compound; space group; case; method; remark; result
LaZn3Al; I4mm; -; HSE06 hybrid DFT; doubtful: it includes the strain energy of another functional's geometry; formation energy -0.42 eV per atom
strontium bismuth selenide (Sr3Bi2Se6); R-3m, #166; +2.4% uniaxial strain along [1-100]; r2SCAN+D3(BJ); -; "lattice constant a 4.369 Å; lattice constant c 60.83 Å; density 5.806 g/cm³; mean distance to the nearest neighbour 3.012 Å; shortest distance from Se to its first shell of neighbours 2.879 Å; longest distance from Se to its first shell of neighbours 3.151 Å"